When the band of the umbrella of CH3 bonded to N (mixed with the antisymmetric deformation of CH3 bonded to Si; 2 modes per cell) at the reacting site after the step SiMe3* → SiMe2* + Me* (earlier: SiMe3(NMe2) dissociates at its bond to NMe2) on clean Ru(0001) (1.0 nm² supercell) is calculated with r2SCAN+rVV10 (remark: not checked against measurements; the product may have lower forms), the surface-normal component of the infrared intensity per cell is 1.7 km/mol.
We ran r2SCAN+rVV10 on the band of the bend of OH bonded to Si (the higher in wavenumber of 2 such; one mode per cell) at the reacting site after the step O-H* + SiMe3(OMe) → O-SiMe2(OMe)* + CH4 on (101)-oriented alpha-cristobalite SiO<sub>2</sub> with 4.9 Q3 Si-OH surface sites per nm² (1.6 nm² supercell) (remark: not checked against measurements; the product may have lower forms) and found that its surface-normal component of the infrared intensity per cell is 2.2 km/mol.
We ran r2SCAN+rVV10 on the band of the antisymmetric C-H stretch of CH3 bonded to Ir (2 modes per cell) at the reacting site after the step GaMe3 → GaMe2* + Me* on clean Ir(111) (1.0 nm² supercell) (remark: not checked against measurements; the product may have lower forms) and found that its surface-normal component of the infrared intensity per cell is 0.0 km/mol.
When the band of the Si-H stretch of SiH bonded to Ge and two Si (one mode per cell) at the reacting site after the step SiH2* → SiH* + H* (bridging neighbouring atoms of two dimers in one row (Ge and Ge)) on otherwise clean Si(001)-2×1 (2.4 nm² cell) is calculated with PBEsol (remark: not checked against measurements; the product may have lower forms), the surface-normal component of the infrared intensity per cell is 8.6 km/mol.
When the band of the bend of OH bonded to two Hf (the higher in wavenumber of 2 such; one mode per cell) at the reacting site before the step O-H* + InMe3 → O-InMe2* + CH4 on hydroxylated monoclinic HfO2(-111), with 2.3 terminal OH and 2.3 bridging OH per nm² (1.3 nm² cell) is calculated with PBEsol (remark: not checked against measurements; rough, from few k-points), the in-plane IR intensity per cell (x + y) is 120 km/mol.
We ran PBEsol on the band of the N-H stretch of weakly hydrogen-bonded NH2 bonded to Hf and Si (the lower in wavenumber of 2 such; one mode per cell) at the reacting site after the step N-H* + HfI4 → N-HfI3* + HI on (0001)-oriented β-Si<sub>3</sub>N<sub>4</sub> with 6.0 NH<sub>2</sub> and 6.0 NH surface species per nm² (1.5 nm² supercell) (remark: not checked against measurements; the product may have lower forms; rough, from few k-points) and found that its in-plane IR intensity per cell (x + y) is 81 km/mol.
We ran r2SCAN+rVV10 on the band of the W-F stretch of F bonded to W (the highest in wavenumber of 3 such; one mode per cell) at the reacting site before the step O-WF5* + H2O → O-WF4(OH)* + HF (earlier: WF6 binds at O-H and loses F as HF) on amorphous InGaZnO<sub>4</sub> surface model (OH coverage = 6.9 nm⁻²) (1.2 nm² supercell) (remark: not checked against measurements; one small patch, and a learned potential made the glass) and found that its surface-normal component of the infrared intensity per cell is 71 km/mol.
When the band of the bend of OH bonded to Mo and Si (the higher in wavenumber of 2 such; one mode per cell) at the reacting site after the step O-H* + MoO2Cl2 → O-MoO2Cl* + HCl on OH-functionalized 4H-SiC(0001) with one group per top-layer Si atom (1.0 nm² supercell) is calculated with rev-vdW-DF2 (remark: not checked against measurements; an idealized termination; the product may have lower forms), the surface-normal component of the infrared intensity per cell is 210 km/mol.
When the band of the wag of CH2 bonded to C and S (mixed with the rock of CH3 bonded to C; one mode per cell) at the reacting site after the step EtSH → SEt* + H* (EtSH dissociates at a bond to H) on clean Co(0001) (0.8 nm² supercell) is calculated with PBEsol (remark: not checked against measurements; the product may have lower forms), the surface-normal component of the infrared intensity per cell is 8.6 km/mol.
When the band of the rock of CH3 bonded to N (the lower in wavenumber of 2 such; 3 modes per cell) at the reacting site after the step O-H* + Hf(NEtMe)4 → O-Hf(NEtMe)3* + HNEtMe on germanium (100)-(2×1) surface with one OH group and one hydrogen atom per dimer and the groups lined up on one side of the row (1.3 nm² supercell) is calculated with r2SCAN+rVV10 (remark: not checked against measurements; the product may have lower forms), the surface-normal component of the infrared intensity per cell is 0.3 km/mol.
When the band of the Al-Cl stretch of Cl bonded to Al (one mode per cell) at the reacting site after the step AlCl3 → AlCl2* + Cl* on clean Rh(111) (1.0 nm² supercell) is calculated with r2SCAN+rVV10 (remark: not checked against measurements; the product may have lower forms), the surface-normal component of the infrared intensity per cell is 50 km/mol.
When the band of the in-plane vibration of H bonded to three W (mixed with the up-and-down vibration of H bonded to three W; the higher in wavenumber of 2 such; one mode per cell) at the reacting site before the step Cl* + H* → HCl (earlier: HCl dissociates at a bond to H) on clean W(110) (1.1 nm² supercell) is calculated with r2SCAN+rVV10 (remark: not checked against measurements), the surface-normal component of the infrared intensity per cell is 0.2 km/mol.
When the band of the bend of NH bonded to three Ti (the 3rd highest in wavenumber of 3 such; 11 modes per cell) on TiN(111) with a full layer of NH in place of the next N layer (0.9 nm² supercell) is calculated with PBEsol (remark: not checked against measurements; an idealized termination), the surface-normal component of the infrared intensity per cell is 0.0 km/mol.
When the band of the Si-H stretch of SiH bonded to two Cl and Si (one mode per cell) at the reacting site after the step SiH2Cl2(g) → SiHCl2* + H* (at the two atoms of one dimer (bare Si and bare Si)) on clean Si<sub>0.75</sub>Ge<sub>0.25</sub>(001)-2×1 slab (2.4 nm² supercell) is calculated with rev-vdW-DF2 (remark: not checked against measurements; the product may have lower forms), the surface-normal component of the infrared intensity per cell is 0.3 km/mol.
When the band of the symmetric Mo-Cl stretch of Cl bonded to Mo (mixed with the motion of the slab's own bonds; one mode per cell) at the reacting site before the step O-MoCl4* + H2O → O-MoCl3(OH)* + HCl (earlier: MoCl5 binds at O-H and loses Cl as HCl) on hydroxylated alpha-Al<sub>2</sub>O<sub>3</sub> (0001) carrying 15.3 × 10¹⁴ bridging OH/cm² (1.4 nm² supercell) is calculated with rev-vdW-DF2 (remark: not checked against measurements; less sure, as it couples to atoms that were held), the surface-normal component of the infrared intensity per cell is 20 km/mol.
We ran rev-vdW-DF2 on the band of the Mo-N stretch of NH2 bonded to Mo and N (mixed with the skeletal bend at NH bonded to two Mo and N; one mode per cell) at the reacting site after the step N2H4 → NHNH2* + H* (N2H4 dissociates at a bond to H) on Mo(110) covered by half a monolayer of O in 3-fold hollow sites with (2×1) periodicity (1.1 nm² supercell) (remark: not checked against measurements; the product may have lower forms) and found that its surface-normal component of the infrared intensity per cell is 0.0 km/mol.